First-principles data

Formula & Space group & Method & Electric field gradient (EFG) V$_{zz}$ at strontium nuclei [×10²¹ V/m²] & Asymmetry parameter of the electric field gradient at Sr & Magnitude of the Sr quadrupole coupling constant [MHz] & Highest ν$_{NQR}$(Sr) [MHz] \\
\hline
monoclinic SrSn$_{2}$Bi$_{2}$ & P2$_{1}$/m & r²SCAN+rVV10 & 1.54 & 0.32 & 11.3 & 1.87 \\